First-principles data

Sc2GeHfO7 in No. 8, (010) facet, 8.8 Å thick by BLYP → ionization potential 6.58 eV
Si2N2O in Cmc21, (010) surface, 11.1 Å film by PBE → ionization potential 6.57 eV
PtZrS2Se2 in No. 6, nanosheet, 1 ML by HSE06@PBE (remark: doubtful) → ionization potential 6.20 eV
Mo4S6TeSe, sheet by HSE06@PBE (remark: doubtful) → ionization potential 6.10 eV